formula  space group  system  method  remark  result  measured
Zn2Cl3Br  P-6m2, no. 187  -  PBE  -  ΔH_f -0.87 eV/atom  -
Ga6PN5  P31m, no. 157  +1.5% biaxial strain in the (0001) plane  PBEsol  doubtful  relative permittivity ε_r (electronic contribution, averaged over directions) 7.238  -
TaNbC2  P-6m2  at 5 GPa  PBE  -  N(E) within ~0.2 eV of E_F 0.440 states/eV per atom; average Fermi velocity 6.004 10⁵ m/s  -
BaCaNb2O6  P4mm, no. 99  -  MACE-MPA-0 (machine-learned potential)  -  compression modulus 147 GPa  -
K2Al3Ga3  R3m, no. 160  -  PET-MAD-S 1.6 (machine-learned potential)  -  lowest zone-centre optic mode frequency (negative when imaginary) -30.58 cm^-1  -
Ge3Hf3N8  P-6  -  r2SCAN  doubtful: it includes the strain energy of another functional's geometry  ΔH_f -0.84 eV/atom  -
Mg3ZnO4  Cmmm  -  PBE+D3  -  average volume per atom 9.5 A^3/atom  -
In2AlAs3  Cc  -  HSE06@PBE  -  computed energy band gap 0.78 eV  -
KFe2As2  I4/mmm, no. 139  -  PBEsol  -  total magnetic moment per atom 0.33 μ_B/atom  -
KNbF3  Pm-3m, no. 221  at 12 GPa  PBE  -  unit-cell edge length a 4.147 angstrom; volumetric mass density 4.400 g cm⁻³; mean distance to the closest neighbouring atom 2.245 angstrom; average distance from the K site to its 12 nearest neighbors 2.932 angstrom  -
Mn3Sn  I4/mmm  +3.6% biaxial strain in the (001) plane  PBEsol  -  computed energy band gap 0.00 eV  unstrained Mn3Sn (P63/mmc): band gap 0 eV (a metal, no gap)
HgZn2S3  P63mc, no. 186  -  MACE-MPA-0 (machine-learned potential)  -  compression modulus 60 GPa  -
Ca4IBr7  Cm, no. 8  -  PET-OMAD-S (machine-learned potential)  -  average volume per atom 32.8 A^3/atom  -
Sc2In3GaN6  Cm  -1.2% biaxial strain in the (001) plane  PET-MAD-S 1.6 (machine-learned potential)  -  strain energy E_s 3.858 meV/atom; mean in-plane stress σ_∥ (positive = tensile) -4.498 GPa  -
2H-SnS2  -  +1% uniaxial strain along [1-100]  PBE+D3(BJ)  -  average transverse strain -0.277 %  -
NiCu  P-6m2, no. 187  -2% biaxial strain in the (0001) plane  PBEsol  doubtful  N(E) within ~0.2 eV of E_F 1.198 states/eV per atom; strain energy E_s 12.26 meV/atom; mean in-plane stress σ_∥ (positive = tensile) -9.223 GPa  -